DFT results

We ran r²SCAN on CaRuAsF (P4/nmm) and found that its Re ε$_{r}$ at 633 nm wavelength is 16 and its imaginary relative permittivity (2nk) at 633 nm is 12.
We ran r²SCAN on YSc2GaC (P4/mmm) and found that its CIE L* is 76, its CIELAB red-green coordinate a* is -2, its b* value is -3 and its CIELAB chroma is 3.
We ran r²SCAN + spin-orbit coupling on C5H3Cl2HgI2N (C2/c) and found that its valence-band spin splitting Δ$_{v}$ is 0.00 meV, its valence-band linear Rashba/Dresselhaus spin-splitting coefficient is 0.00 eV Å, its energy separation of the spin-split conduction bands is 0.00 meV and its SOC-induced spin-splitting parameter α (conduction band) is 0.00 eV Å.
When Co(H2SeO3)2Cl2·2H2O (P21/c) is calculated with r²SCAN+U+rVV10 shifted to the HSE06 gap, the n(589 nm, E ⊥ ab) is 1.75, the index of refraction along b at a wavelength of 589 nm is 1.79 and the refractive index at 589 nm for light polarized along a is 1.87.
When Sb$_{2}$Te$_{5}$ (C2/m) is calculated with r²SCAN+rVV10 shifted to the HSE06 gap, the static refractive index n(0) is 4.16, the optical permittivity ε$_{opt}$ is 17.3, the n at 589 nm is 4.76, the optical birefringence (λ → ∞) is 1.052, the double refraction for 589 nm light is 0.227 and the optical absorption edge at 1 μm⁻¹ (direct transitions only) is 0.76 eV.
We ran r²SCAN+rVV10 on SrCeCuTe3 (#63) and found that its average QTAIM atomic volume of Sr is 20.8 Å^3, its average QTAIM atomic volume of Ce is 21.9 Å^3, its average QTAIM atomic volume of Cu is 16.8 Å^3 and its average QTAIM atomic volume of Te is 42.4 Å^3.
When Y$_{2}$InSi$_{2}$ (P4/mbm) is calculated with r²SCAN, the G is 51.7 GPa, the elastic modulus is 127 GPa, the Poisson's ratio (μ) is 0.23, the density ρ is 5.32 g/cm3, the bulk modulus −V(∂P/∂V) is 77.6 GPa and the universal anisotropic index is 0.49.
When C$_{11}$H$_{7}$Co$_{2}$N$_{3}$O$_{7}$ (P$\bar{1}$) is calculated with r²SCAN+rVV10, the m$_{e}$* (DOS) is 10 mₑ, the effective DOS N$_{c}$ (T = 300 K) is 8.4e+20 cm⁻³, the separation between the lowest conduction band and the next one of the same spin is 0.04 eV, the energy separation to the opposite-spin conduction band minimum is 0.05 eV, the m$_{dh}$* is 11 mₑ and the N$_{v}$ at 300 K is 8.6e+20 cm⁻³.
When Sr$_{2}$Au$_{5}$Ge$_{3}$ (Ibam) is calculated with r²SCAN, the average QTAIM atomic volume of Sr is 18.9 Å^3, the average QTAIM atomic volume of Au is 24.9 Å^3 and the average QTAIM atomic volume of Ge is 18.6 Å^3.
We ran r²SCAN on Heusler LaAu$_{2}$In and found that its number of 5d electrons per lanthanum atom in filled states is 2.4, its E$_{F}$-referenced center of mass of the occupied La 5d partial DOS is -2.87 eV, its number of 4f electrons per lanthanum atom in filled states is 0.2, its E$_{F}$-referenced center of mass of the occupied La 4f partial DOS is -2.55 eV, its number of 5d electrons per gold atom in filled states is 9.6 and its E$_{F}$-referenced center of mass of the occupied Au 5d partial DOS is -4.52 eV.
When Ca$_{2}$HfZrO$_{6}$ (P2$_{1}$/c) is calculated with r²SCAN shifted to the HSE06 gap, the refractive index at 589 nm nearly normal to the ab plane is 1.99, the index of refraction along b at a wavelength of 589 nm is 2.01 and the RI at 589 nm (vibration direction 3° from a) is 2.01.
We ran r²SCAN+rVV10 on H$_{5}$As$_{3}$O$_{10}$ (P$\bar{1}$) and found that its stiffness matrix element C$_{11}$ is 108 GPa, its stiffness matrix element C$_{12}$ is 3.5 GPa, its stiffness matrix element C$_{13}$ is 26.5 GPa, its stiffness matrix element C$_{22}$ is 68.6 GPa, its stiffness matrix element C$_{23}$ is 17.2 GPa and its stiffness matrix element C$_{33}$ is 49.7 GPa.
We ran r²SCAN+U on K2CoO3 (Cmcm) and found that its electric field gradient (EFG) V$_{zz}$ at potassium nuclei is -2.12 ×10²¹ V/m², its asymmetry parameter of the electric field gradient at K is 0.10, its magnitude of the K quadrupole coupling constant is 3.08 MHz, its highest K NQR frequency is 1.55 MHz, its electric field gradient (EFG) V$_{zz}$ at cobalt nuclei is 7.16 ×10²¹ V/m² and its asymmetry parameter of the electric field gradient at Co is 0.16.
We ran r²SCAN+rVV10 on Ba$_{4}$AsOTe (Cmcm) and found that its R(450 nm) is 27 %, its R(550 nm) is 25 %, its R(633 nm) is 18 % and its R(650 nm) is 17 %.
When NbP$_{2}$O$_{7}$ (Pca2$_{1}$) is calculated with r²SCAN, the hole effective mass along a is 5.6 mₑ, the c-axis hole mass m$_{h}$,c is 6.4 mₑ and the hole effective mass along [010] is 14 mₑ.
We ran r²SCAN+rVV10 shifted to the HSE06 gap on Li3Sm2DyTe6 (#12) and found that its static refractive index n(0) is 2.79, its optical permittivity ε$_{opt}$ is 7.77, its n at 589 nm is 3.21, its optical birefringence (λ → ∞) is 0.129, its double refraction for 589 nm light is 0.257 and its optical absorption edge at 1 μm⁻¹ (direct transitions only) is 2.71 eV.
We ran r²SCAN on ScBC (P6$_{3}$/mmc) and found that its CIE L* is 78, its CIELAB red-green coordinate a* is 1, its b* value is 1 and its CIELAB chroma is 1.
When In$_{2}$USnCl$_{8}$ (P$\bar{1}$) is calculated with r²SCAN+rVV10, the magnitude of the U spin magnetic moment with spin-orbit coupling is 1.77 μB and the total spin moment M$_{spin}$ with spin–orbit coupling (SOC) is 1.91 μB per formula unit.
We ran r²SCAN on CaPt$_{4}$Ge$_{2}$ (P4$_{2}$/mnm) and found that its Ca 3d partial density of states at the Fermi level per eV per Ca atom is 0.26, its Pt 5d partial density of states at the Fermi level per eV per Pt atom is 0.35, its Ge 4s partial density of states at the Fermi level per eV per Ge atom is 0.059 and its Ge 4p partial density of states at the Fermi level per eV per Ge atom is 0.43.
When CaInP (P4/nmm) is calculated with r²SCAN+rVV10, the magnitude of the In quadrupole coupling constant is 430 MHz, the highest In NQR frequency is 71.7 MHz, the electric field gradient (EFG) V$_{zz}$ at phosphorus nuclei is 4.48 ×10²¹ V/m² and the asymmetry parameter of the electric field gradient at P is 0.00.
When CaRuO4 (Pbcn) is calculated with r²SCAN, the number of 4d electrons per ruthenium atom in filled states is 5.4, the normalized first moment of the occupied Ru 4d projected density of states about the VBM is -5.26 eV, the number of 2p electrons per oxygen atom in filled states is 4.9 and the normalized first moment of the occupied O 2p projected density of states about the VBM is -3.45 eV.
When Sn$_{2}$MoO$_{6}$ (P4$_{2}$/mnm) is calculated with r²SCAN+U, the magnitude of the Mo spin magnetic moment with spin-orbit coupling is 1.13 μB.
When Li$_{2}$TlScCl$_{6}$ (R$\bar{3}$) is calculated with r²SCAN+rVV10, the magnitude of the Cl quadrupole coupling constant is 8.24 MHz and the highest Cl NQR frequency is 4.16 MHz.
We ran r²SCAN on Sc2PdAu (Fm-3m) and found that its CIE L* is 67, its CIELAB red-green coordinate a* is 19, its b* value is 20 and its CIELAB chroma is 28.